Calculated properties

crystal  space group  system  functional  result
Re2Si  Pnma  -  r2SCAN  E_form -0.2 eV/atom
2H-stannic sulfide  P-3m1  temperature: 600, doping: 20  r2SCAN  calculated bandgap including spin-orbit coupling (negative if the bands overlap) 1.89 eV
Li2MgPH  P4/mbm  -  r2SCAN+rVV10  atomic volume 12 Å³ per atom
MgCd2TeO6  P21/c  -  r2SCAN  r2SCAN electronic dielectric constant 3.99